Q: What does PET-MAD, on structures that it relaxed and DFT didn't give for a (001) slab of LaCoGeN [No. 129] (remark: on the LaN side of (001), with the saddle 0.04 eV below the gas)?
A: The barrier to splitting gaseous H2 by a learned potential, which relaxed the structures is 0.00 eV.

Task: estimate the PET-MAD, on structures that it relaxed and DFT didn't result for the (121) surface of orthorhombic LuFeO3 [Pnma] (remark: on (121), with the saddle 0.12 eV below the gas).
Answer: barrier to splitting gaseous H2 by a learned potential, which relaxed the structures 0.00 eV

Q: What does PET-MAD, on structures that it relaxed and DFT didn't give for a (111) slab of η-carbide Nb3Cr3C (remark: on the Nb side of (111), with the saddle 0.27 eV below the gas)?
A: The barrier to splitting gaseous H2 by a learned potential, which relaxed the structures is 0.00 eV.

Task: estimate the PET-MAD, on structures that it relaxed and DFT didn't result for a (001) slab of Zr5NiSb9 (zirconium nickel antimonide) [No. 85] (remark: on (001), next to Zr).
Answer: barrier to splitting gaseous H2 by a learned potential, which relaxed the structures 0.69 eV, barrier to splitting adsorbed H2 by a learned potential, which relaxed the structures 0.89 eV and transition-state energy for splitting H2 by a learned potential, which relaxed the structures 0.69 eV